amorphous In-Ga-Zn oxide (In:Ga:Zn = 2:1:2), O vacancy (charge +1; the missing O was bonded to 1 In and 3 Zn; nearest metals In at 2.2 Å, Zn at 2.2 Å, Zn at 2.3 Å, Zn at 2.5 Å and Zn at 3.7 Å); LAK on r2SCAN geometries (remark: not checked against measurements; a learned potential made the glass; it may ionize in a larger cell; this form is never the stable one in HSE06); root-mean-square width of the entire electron spin resonance spectrum arising from indium, gallium and hydrogen hyperfine interactions 492.8 mT; square root of the second central moment of the full EPR spectrum due to In, Ga and H hyperfine interactions without the nucleus contributing most 20.5 mT; fractional spin participation ratio in a supercell of approximately 160 atoms 0.039
process HF + In(OH)2(PH2)(H2O) → PH3 + InF(OH)2(H2O) in the aqueous phase, undissociated molecules at 1 mol/L in pure water, no explicit solvent; DLPNO-CCSD(T)/CBS//B3LYP-D4 plus ωB97M-V/SMD solvation (remark: checked against only a few measurements; the continuum hydrates HF too weakly); reaction free energy at 25 °C -17.1 kJ mol⁻¹
amorphous Si3N4 with 4.3 NH2 and 4.3 NH per nm², reaction [C4H7O2]* + MoCl5 → Cl* + [C4H7O2]MoCl4 at a full inhibitor layer of butanoic acid (bound by nPrCOOH + NH2* → C4H7O2* + NH3; 4.3 per nm²), less one molecule per cell,, 1.16 nm² cell; HSE06-D3(BJ)//r2SCAN+rVV10 (remark: not checked against measurements; its edge-sharing tetrahedra may be unusually reactive; one patch of a glass that a learned potential made; the separated products may be too high; the slab has a lower form); net reaction energy with reactants and products at infinite separation 0.21 eV
amorphous indium-gallium oxide (1:1 In:Ga), O atom (neighbours Ga at 1.84 Å (which has 4 O), In at 2.06 Å (4 O), In at 2.27 Å (6 O); H at 2.05 Å; 2.05 Å from the defect) at interstitial H (charge 0; as H on metal; nearest metals In at 1.9 Å, Ga at 2.3 Å, In at 2.5 Å, Ga at 2.9 Å and In at 3.1 Å); HSE06 on r2SCAN geometries (remark: a learned potential made the glass; the structure isn't a minimum in HSE06; this form is never the stable one in HSE06); spin-up minus spin-down s-electron count in the atomic PAW sphere 0.005 electrons; atomic p spin population (PAW sphere) 0.123 electrons
unsupported 2-cation-layer ZrO2 (001) slab cleaved from the monoclinic P21/c phase, bare; one-shot HSE06 on r2SCAN+rVV10 orbitals and geometries (remark: not checked against measurements; it may have no barrier to the lower form; only metastable; the k-mesh can miss a band edge); average bulk-based EA of the two surfaces 2.65 eV
the reaction HCO* → CH* + O* on Mo(111); harmonic transition-state theory on optB88-vdW//rev-vdW-DF2 (remark: the same calculation in rev-vdW-DF2 missed its lab check on barriers); log10(kf/s⁻¹) at 200 °C 8.5; log10(kf/s⁻¹) at 300 °C 9.3; log10(kf/s⁻¹) at 400 °C 9.9; log10 of the reverse reaction rate per site in s⁻¹ at unit coverages and 300 °C -3.8
amorphous In-Zn oxide (In:Zn = 1:2), O atom (bonded to 3 In and 1 Zn; to 2 In and 2 Zn without the defect; 2.56 Å from the defect) at interstitial H (charge -1; as a hydroxyl; nearest metals Zn at 2.4 Å, Zn at 2.5 Å, In at 2.6 Å, In at 2.6 Å and In at 2.8 Å); LAK on r2SCAN geometries (remark: such values missed their lab check; a learned potential made the glass; it may ionize in a larger cell; metals trap two of the electrons, and in HSE06 such forms are almost never as stable as charge +1; includes a lasting rearrangement of the glass); C_Q (e²qQ/h) of ¹⁷O 1.70 MHz
amorphous Ta2O5 with 4.7×10¹⁴ OH/cm², reaction MoCl5 → MoCl4* + Cl* at a full inhibitor layer of acetic acid (bound by AcOH + OH* → C2H3O2* + H2O; 3.9 per nm²), 1.27 nm² cell; HSE06-D3(BJ)//r2SCAN+rVV10 (remark: not checked against measurements; a lower path may exist; one patch of a glass that a learned potential made; the reference layer relaxed to a lower form; the slab has a lower form; the top may be a constrained point on the way into the layer); transition-state energy relative to the separated reactants -0.22 eV
gas-phase dissociative ionization e⁻ + HfCpMe2 → HfMe2⁺ + Cp + 2 e⁻; PBE0-D3(BJ)//ωB97X-D3(BJ) (remark: not checked against measurements); 0 K thermochemical limit for the reaction 10.70 eV
otherwise hydrogen-covered germanium (110) surface, reaction SiH3CH3(g) → SiH3* + CH3* (dissociative adsorption) at two bonded surface atoms (bare Ge and bare Ge), 1.36 nm² cell; transition-state theory on RPBE//r2SCAN+rVV10 (remark: r2SCAN+rVV10 missed its lab check on barriers); lg(r/s⁻¹) per free surface site, gas → TS, 1 Torr, 300 °C -17.3; lg(r/s⁻¹) per free surface site, gas → TS, 1 Torr, 400 °C -14.5; lg(r/s⁻¹) per free surface site, gas → TS, 1 Torr, 500 °C -12.4
moly disilicide (space group I4/mmm, tetragonal), slip by [100] on (011), between atomic planes 0.95 Å apart, under 3% compressive strain along the plane's normal, counting the work against that constant stress; r2SCAN; slip vector magnitude 3.202 Å
InGaZnO4 quenched into the amorphous state at 3 K ps⁻¹, O atom (bonded to 1 In, 1 Ga and 1 Zn; 3.93 Å from the defect) at an O vacancy (charge 0; the missing O was bonded to 2 In and 1 Zn; nearest metals In at 1.8 Å, In at 1.9 Å, Zn at 2.0 Å, Ga at 3.0 Å and Zn at 3.4 Å); r2SCAN (remark: such values missed their lab check; a learned potential made the glass); C_Q (e²qQ/h) of ¹⁷O 4.24 MHz; quadrupolar asymmetry 0.50
clean GaN(10-10) surface, reaction AlCl3(g) → AlCl2* + Cl* (dissociative adsorption; AlCl2 goes to the N atom and Cl to the Ga atom) at two top atoms that surface each other across a trough (bare Ga and bare N), 1.32 nm² cell; ωB97M-V//r2SCAN+rVV10 (remark: r2SCAN+rVV10 missed its lab check on barriers); transition-state energy relative to the adsorbed state 0.26 eV; transition-state energy relative to the separated reactants -3.28 eV; reverse activation barrier with an intermediate as starting state 0.17 eV
gas-phase reaction AsH2(SH) → AsH + H2S; ωB97M(2)//PBE0-D3(BJ) (remark: not checked against measurements; the products need a change of spin); one-step activation enthalpy at 298 K 200.0 kJ mol⁻¹
red copper oxide (space group Pn-3m, cubic), In interstitial defect (In_i), in the lowest form on its migration path; PBEsol (remark: a rival form or path lies close; not checked against measurements); Ω_rel for q = +1 with EF at the valence-band maximum 19.8 Å^3; relaxation volume in charge state +1 with the Fermi level at the conduction band minimum 22.7 Å^3
Si/Sn co-doped tetragonal ZrO2 (P42/nmc) with 6.25% Si and 6.25% Sn on the cation sites, stress-free, one quasi-random Zr28Si2Sn2O64 cell; HSE06 (remark: not checked against measurements; the tetragonal cell is distorted, and is tetragonal only on average); pseudocubic lattice parameter, shortest axis 5.046 Å; pseudocubic lattice parameter bpc, with apc ≤ bpc ≤ cpc 5.060 Å; largest pseudocubic lattice parameter 5.264 Å
the gas-phase reaction Ga(NMe2)(OiPr)2 → Ga(NMe2)(OiPr) + OiPr; a collision-limit estimate on r2SCAN-D4//PBE0-D3(BJ) (remark: not checked against measurements); upper-limit estimate of log10(k∞ / s⁻¹) at T = 200 °C -18.4; upper-limit estimate of log10(k∞ / s⁻¹) at T = 300 °C -11.7; upper-limit estimate of log10(k∞ / s⁻¹) at T = 400 °C -6.9
Cu2ScAl (space group Fm-3m, cubic), averaged over orientations, single crystal with fully diffuse surfaces; PBEsol + a Boltzmann size-effect model (remark: not checked against measurements; its bulk resistivity comes from a calculation that missed its lab check); film resistivity ρ at t = 5 nm, T = 295 K 26.4 uOhm cm; film resistivity ρ at t = 10 nm, T = 295 K 20.1 uOhm cm; film resistivity ρ at t = 20 nm, T = 295 K 16.7 uOhm cm; film resistivity ρ at t = 50 nm, T = 295 K 14.8 uOhm cm
wurtzite-structure AlN containing 12.5 at.% beryllium and 12.5 at.% tin relative to total cations, stress-free, one quasi-random Al36Be6Sn6N48 cell; r2SCAN (remark: not checked against measurements); lattice constant a 3.130 Å; c-axis lattice parameter 5.011 Å
BN on Al-terminated RuAl(100); rev-vdW-DF2 (remark: this method missed its lab check); E_form (ref. BH3(g), NH3(g), H2(g)) -0.52 eV
reaction in which H2O2 oxidizes the Si-Si bond of the silicon model cluster SiH(OH)2-SiH3 in water, 3 further explicit waters, etchant at 1 mol/L, multistep oxidation; DLPNO-CCSD(T)/CBS//B3LYP-D4 plus ωB97M-V/SMD solvation (remark: this method missed its lab check; the change with temperature is unreliable); log10 of the Eyring rate constant per bond (s⁻¹) at 80 °C and 1 M etchant -2.9
the gas-phase dissociative ionization e⁻ + Ni(dmap)2 → Ni(dmap)⁺ + dmap + 2 e⁻, dmap: 1-dimethylamino-2-propoxo; PBE0-D3(BJ)//ωB97X-D3(BJ) (remark: not checked against measurements); 0 K thermochemical limit for the reaction 10.52 eV
PSG with a 1:8 P:Si atomic ratio (modeled as Si32P4O74), one Ar atom, at one cell's bottleneck, in a ring of 8 Si, 2 P and 10 O atoms, centred 2.11 Å from the nearest atom of the undisturbed glass, closest contact Ar to O 2.81 Å; r2SCAN+rVV10 (remark: not checked against measurements; the glass is a bond-switching model); permeation barrier (highest point on the lowest-barrier path through the glass, relative to the free gas) 0.96 eV; percolation barrier for diffusion through the glass, measured from the deepest site 1.20 eV; ΔE_ZPE for the barrier to permeation 0.02 eV
Cr impurity at the Σ7 (21-30)[0001] symmetric tilt grain boundary in hexagonal close-packed Ru, one solute atom per 0.61 nm²; RPBE (remark: the same calculation in r2SCAN missed its lab check); minimum segregation energy over all sites, relative to a substitutional site in bulk Ru (negative if bound) -0.13 eV